{"compound": "Bi4Sb2Se4Te5", "space_group": "Cm, monoclinic", "system": "atomically thin sheet, 2-layer slab", "method": "rVV10", "calculated smallest direct gap [eV]": 0.416}
{"compound": "Ta2RuPt", "space_group": "I4/mmm", "system": "(100) surface, 8.1 Å film", "method": "MS0", "remark": "doubtful: it includes the strain energy of another functional's geometry", "surface energy [J/m2]": 3.12}
{"compound": "FeCa4O5", "space_group": "I4/m, tetragonal", "method": "r2SCAN+rVV10", "remark": "doubtful: the run may have ended in a false, metastable or unconverged electronic or spin state", "density of states within about 0.2 eV of the Fermi level [states/eV per atom]": 0.357, "spin polarisation near the Fermi level [%]": -100}
{"compound": "Nb2Sr3O8", "space_group": "R-3m, rhombohedral", "method": "DFT (LDA)", "hole mass (harmonic mean over directions) [m_e]": 2.181}
{"compound": "NbHf4S10", "space_group": "C2/m, monoclinic", "method": "PET-OMAD-S (machine-learned potential)", "remark": "doubtful: it includes the strain energy of another functional's geometry", "energy of formation [eV/atom]": -1.48}
{"compound": "Mo2P3As", "space_group": "Cm", "system": "(010) surface, 6.3 Å film", "method": "DFT-PBEsol", "work function [eV]": 4.57}
{"compound": "Au8SiGeO8", "space_group": "P-4", "method": "DFT-PBEsol", "mean electron mass [m_e]": 0.91}
{"compound": "SrHN", "space_group": "Cmcm", "system": "(100) surface, 12.9 Å film", "method": "HISS", "remark": "doubtful: it includes the strain energy of another functional's geometry", "surface energy [J/m2]": 0.46}
{"compound": "GaIn3Se3S", "system": "cadmium-on-gallium substitution (CdGa) (next to 1 In, 1 S and 2 Se) in a sheet, 1 of 4 replaced", "method": "DFT-HSE06", "lattice constant a [Å]": 3.974, "lattice constant b [Å]": 13.73, "height between the outermost atoms [Å]": 5.409, "mean distance from the doped site to its 4 nearest neighbours [Å]": 2.689, "change in area per atom [%]": 2.028}
{"compound": "AlAu2Hf(10-10) slab", "space_group": "P63/mmc, hexagonal", "system": "3.8-Å-thick slab", "method": "WC", "remark": "doubtful: it includes the strain energy of another functional's geometry", "surface energy [J/m2]": 1.96}
{"compound": "Sr3Ir2Ga4", "space_group": "C2/m", "method": "DFT-r2SCAN", "remark": "without LO-TO splitting", "top optical phonon [cm-1]": 236}
{"compound": "RuBaP(101) slab", "space_group": "P4/nmm, tetragonal", "system": "14.9-Å-thick slab", "method": "DFT-HSE06", "calculated band gap [eV]": 0.00}